First-principles data

Task: estimate the ωB97M-V/SMD//B3LYP-D4 result for the aqueous cleavage of the Si-N bond of SiF3-NHSiH3 (a cluster model of silicon nitride) by HF (1 further explicit water, etchant at 1 mol/L, associative path) (remark: this method missed its lab check).
Answer: IM3 adduct electronic energy (vs. free reactants) -111.9 kJ mol⁻¹ and electronic energy of the post-reactive complex measured from the reactants at infinite separation -124.1 kJ mol⁻¹

Task: estimate the ωB97M-V/SMD//B3LYP-D4 result for the H3PO4-induced splitting of the Si–N bond in a water-solvated silicon nitride cluster (SiF3-NHSiH3) (etchant 1 mol dm⁻³, 1 additional explicit solvent water, associative mechanism) (remark: this method missed its lab check).
Answer: IM3 adduct electronic energy (vs. free reactants) -107.2 kJ mol⁻¹, electronic energy of the fourth transition state relative to the separated reactants (Si-N breaks and 2 H transfers) -39.8 kJ/mol and electronic energy of the post-reactive complex measured from the reactants at infinite separation -122.0 kJ mol⁻¹